Simulation summary

We ran r²SCAN on half-Heusler NiLuSb (space group F$\bar{4}$3m) ((111) in-plane biaxial strain of +3.6%) and found that its ΔE vs. the undeformed cell is 30.04 meV/atom and its average in-plane stress (tensile positive) is 6.480 GPa. When Hg$_2$CdTe$_3$ (space group C2) (+1.5% axial strain in the [100] direction) is calculated with DFT-LDA, the ΔE vs. the undeformed cell is 0.865 meV/atom and the σ (uniaxial, tension positive) is 0.631 GPa. When Ge3Si3N8 (space group C2) (-1% uniaxial strain along [100]) is calculated with GGA-PBE, the ΔE vs. the undeformed cell is 1.126 meV/atom and the σ (uniaxial, tension positive) is -3.256 GPa. We ran GFN1-xTB (tight binding) on Ga3Al3P4As2 (space group Pmm2) (+1% uniaxial strain along [010]) and found that its ΔE vs. the undeformed cell is 0.663 meV/atom and its σ (uniaxial, tension positive) is 0.920 GPa. When Sn$_2$CSi$_5$ (space group Cmm2) (-1% axial strain in the [100] direction) is calculated with WC (remark: doubtful), the ΔE vs. the undeformed cell is 0.560 meV/atom. When Ge$_5$Si$_3$ (space group P3m1) (-3.6% axial strain in the [0001] direction) is calculated with Tersoff (force field), the ΔE vs. the undeformed cell is 14.38 meV/atom and the σ (uniaxial, tension positive) is -5.927 GPa. When Al$_4$AsSb$_3$ (space group Cm) ((010) in-plane biaxial strain of -0.75%) is calculated with PET-OMat-S (machine-learned potential), the ΔE vs. the undeformed cell is 1.183 meV/atom and the average in-plane stress (tensile positive) is -0.861 GPa. We ran GFN1-xTB (tight binding) on WMoS4 (space group P-6m2) (+1% uniaxial strain along [1-100]) (remark: doubtful: it relaxed to a cell whose proportions differ from the given one's by over 8%) and found that its ΔE vs. the undeformed cell is 0.888 meV/atom and its σ (uniaxial, tension positive) is 1.620 GPa. When ZrTaC2 (space group Pmm2) (-0.75% biaxial strain in the (001) plane) is calculated with GGA-PBEsol (remark: doubtful), the ΔE vs. the undeformed cell is 2.652 meV/atom. When lead-tin yellow type I (SnPb$_2$O$_4$) (space group P4$_2$/mbc) ((100) in-plane biaxial strain of -2.4%) is calculated with CHGNet 0.3.0 (machine-learned potential), the ΔE vs. the undeformed cell is 1.099 meV/atom and the average in-plane stress (tensile positive) is -0.979 GPa. We ran PET-OMat-S (machine-learned potential) on Zn$_5$MnO$_6$ (space group P3m1) (+1.5% axial strain in the [11$\bar{2}$0] direction) and found that its ΔE vs. the undeformed cell is 1.026 meV/atom and its σ (uniaxial, tension positive) is 1.720 GPa. When ZnPbSSe (space group P3m1) (+3% axial strain in the [0001] direction) is calculated with rev-vdW-DF2, the ΔE vs. the undeformed cell is 0.553 meV/atom and the σ (uniaxial, tension positive) is 0.371 GPa.